{"formula": "WMoO6", "sg": "Pma2, orthorhombic", "xc": "PET-OMAD-S (machine-learned potential)", "volume [Å³/atom]": 14}
{"formula": "In4ZnP4Se", "sg": "R3m, rhombohedral", "xc": "MACE-MPA-0 (machine-learned potential)", "G_VRH [GPa]": 26.41, "Young's modulus E in the Hill approximation [GPa]": 69.64, "elastic stiffness coefficient c11 [GPa]": 106.2, "elastic stiffness coefficient c12 [GPa]": 46.06, "elastic stiffness coefficient c13 [GPa]": 38.12, "elastic stiffness coefficient c33 [GPa]": 117.7}